stannite Cu2HgSiTe4 (100) (I-42m), 15.2 Å film by HSE06 hybrid DFT => electron affinity 4.7 eV
RbMgIrCl6 (P312) by DFT-LDA => mean electron mass 3.46 electron masses